Calculated properties

When neutral B at an interstitial site (B_i) in TiAg2Cu3Al4 [Cm, No. 8] (supercell of 30 atoms) is calculated with hybrid DFT (HSE06), the density of states within about 0.4 eV of the Fermi level is 0.332 states/eV per atom. When a (10-10) slab of Hf3Ti2In3 [P63/mcm, No. 193] (14.2 Å thick film) is calculated with r2SCAN+SOC, the theoretical band gap is 0.00 eV. When a (110) slab of Ru2RhPt [P4mm, No. 99] (3.8 Å thick film) is calculated with BEEF-vdW, the density of states within about 0.2 eV of the Fermi level is 1.761 states/eV per atom. When the neutral Na vacancy (V_Na) in a sheet of Na2HfI6 (supercell of 36 atoms) is calculated with DFT-PBEsol, the net spin moment of the cell is 1 μB and the largest spin moment on one atom is 0.075 μB. We ran hybrid DFT (HSE06) on a (010) slab of Cs2PbBrI3 [Immm, No. 71] (9.3 Å thick film) and found that its surface energy is 0.08 J/m². We ran DFT (r2SCAN) on the (100) surface of MgVGe [P4/nmm] (5.7 Å film) (remark: doubtful) and found that its density of states within about 0.2 eV of the Fermi level is 0.593 states/eV per atom, its spin polarisation near the Fermi level is 19.30 % and its largest spin moment on one atom is 1.565 μB. When Mg7In [P-6m2] is calculated with hybrid DFT (HSE06), the formation energy is -0.04 eV per atom. When the (100) surface of VCoNi2Si5 [Imm2] (7.6 Å film) is calculated with vdW-DF3-opt2 (remark: doubtful: it includes the strain energy of another functional's geometry), the surface energy is 1.84 J/m². When a (101) slab of Ra2TeF2 [I4/mmm, No. 139] (8.5 Å thick film) is calculated with DFT-PBEsol, the theoretical band gap is 1.58 eV. We ran DFT (r2SCAN) on Si at the C position (Si_C) in Y2CS [R-3m, No. 166] (sublattice concentration 1/7) and found that its substitution energy is 0.82 eV. We ran PET-OMat-S (machine-learned potential) on Ti3NbCo4Cu2 [Amm2, No. 38] and found that its volume is 13.5 Å³ per atom. We ran hybrid DFT (HSE06) on Si substituting for O (site 3 of 4) in CaGe2O5 [Pbam] (1 in 20) and found that its mean distance from the doped site to its 3 nearest neighbours is 1.887 Å and its change in volume per atom is 10.28 %. When a (110) slab of VCo2Ga [Fm-3m, No. 225] (4.0 Å thick film) is calculated with DFT (r2SCAN) (remark: doubtful), the magnetic moment is 0.07 μB per atom. When Hg at the Zn position (Hg_Zn) in Cd2ZnSSe2 [P3m1, No. 156] (sublattice concentration 1/4) is calculated with DFT-PBEsol, the substitution energy is 0.94 eV. When a (010) slab of IrSiTe [P21/c, No. 14] (12.5 Å thick film) is calculated with hybrid DFT (HSE06), the electron affinity is 4.64 eV. When a (100) slab of ThAu2Si2 [I4/mmm, No. 139] (8.6 Å thick film) is calculated with r2SCAN+SOC, the density of states within about 0.2 eV of the Fermi level is 0.464 states/eV per atom. When Pt at the Mg position (Pt_Mg) in ilmenite-type magnesium metagermanate (sublattice concentration 1/8) is calculated with LAK, the net spin moment of the cell is 2 μB, the largest spin moment on one atom is 1.420 μB and the median energy of the optical transitions is 11.63 eV. We ran DFT (r2SCAN) on the (100) surface of FePd3Cu [Cmcm] (5.8 Å film) and found that its mean distance to the nearest neighbour is 2.555 Å, its distance between the film's outermost nuclei is 3.981 Å and its shortest distance between two atoms is 2.517 Å. We ran MVS on Ga at the Al position (Ga_Al) (site 2 of 3) in La2Ag3CuAl4 [P-4m2, No. 115] (5% Ga doping) and found that its density of states within about 0.4 eV of the Fermi level is 0.562 states/eV per atom. When ordered In0.5Ga0.5Sn [P4/mmm, No. 123] is calculated with DFT-PBEsol (remark: doubtful: the k-mesh, or the interpolation on it, may be too coarse), the density of states within about 0.4 eV of the Fermi level is 0.402 states/eV per atom. We ran DFT (r2SCAN) on a (110) slab of rock salt scandium monoselenide (9.5 Å thick film) and found that its density of states within about 0.2 eV of the Fermi level is 0.720 states/eV per atom. When Sb substituting for Nb (site 1 of 2) in Nb3S4 [P-3m1] (1 in 12) is calculated with PET-OMat-S (machine-learned potential) (remark: doubtful: it includes the strain energy of another functional's geometry), the substitution energy is 3.75 eV. When Pd2Au8Al [C2/m, No. 12] is calculated with PET-MAD-S 1.6 (machine-learned potential) (remark: without LO-TO splitting), the highest zone-center phonon is 181 cm⁻¹. We ran DFT-PBEsol on Sr4FeCo3N8 [Cm, No. 8] and found that its volume is 13.5 Å³ per atom. When Sn substituting for In (site 3 of 3) in InAlSb2 [Pm] (1 in 12) is calculated with vdW-DF3-opt2 (remark: doubtful: it includes the strain energy of another functional's geometry), the substitution energy is 0.54 eV. We ran hybrid DFT (HSE06) on the neutral O vacancy (V_O) in α-K3NiO2 (supercell of 24 atoms) and found that its theoretical widest gap near the Fermi level is 1.802 eV, its theoretical gap between filled and empty levels is 1.802 eV, its net spin moment of the cell is 4 μB and its largest spin moment on one atom is 0.934 μB. When a (100) slab of Co2Pt2Ni3 [C2/m, No. 12] (12.0 Å thick film) is calculated with DFT (r2SCAN), the theoretical band gap is 0.00 eV. When a (010) slab of Ga5PAs2Sb2 [Cm, No. 8] (4.1 Å thick film) is calculated with HISS, the theoretical band gap is 2.25 eV. We ran DFT-PBEsol on the (010) surface of Ta5Mo3 [C2/m] (8.0 Å film) and found that its surface energy is 3.39 J/m². We ran MVS on the (101) surface of TaRh [P4/mmm] (13.7 Å film) and found that its density of states within about 0.2 eV of the Fermi level is 0.639 states/eV per atom. When Te at the P position (Te_P) (6-fold site) in SrHfP2 [R3m, No. 160] (sublattice concentration 1/14) is calculated with DFT-PBEsol, the substitution energy is 0.30 eV. We ran r2SCAN+rVV10 on a neutral Ni-on-Cu antisite (next to 8 Al, 3 Cu and 3 Ni) in CoNi2Cu3Al6 [Cmmm] (24-atom cell, from the pure elements) and found that its formation energy is -0.84 eV.